Simulation summary

B2GP-PLYP-D3(BJ)//ωB97X-D3(BJ) run on gas-phase dissociative ionization e⁻ + WO(OMe) → WO⁺ + OCH3 + 2 e⁻ (remark: not checked against measurements) finished: E_th (thermochemical, 0 K) = 12.32 eV
rev-vdW-DF2 run on hydrogenation of the surface acac ligand to Hacac* by HCOOH*, leaving HCOO*, on Rh(111), Hacac: acetylacetone (enol), acac: acetylacetonate finished: O-H bond length in the transition state (breaking bond) = 1.19 angstrom, TS O···H distance (bond formation) = 1.26 angstrom, ν_imag of the transition state (magnitude, slab frozen) = 561 cm-1, net Bader charge of the adsorbate at the transition state = -0.88 e, E_ZPE(TS) − E_ZPE(IS) = -0.07 eV